We ran HSE on ordered Cd0.5Zn0.5O (No. 26) and found that its calculated bandgap is 1.6 eV. When Ba2Mg17 (No. 166) is calculated with r²SCAN, the calculated bandgap is 0.0 eV. When LiZn3In5Te2Se9 (No. 5) is calculated with HSE, the calculated bandgap is 1.7 eV. We ran r2SCANh on K2Na2Bi2Si2O7(CO3)2 (No. 5) and found that its calculated bandgap is 4.6 eV.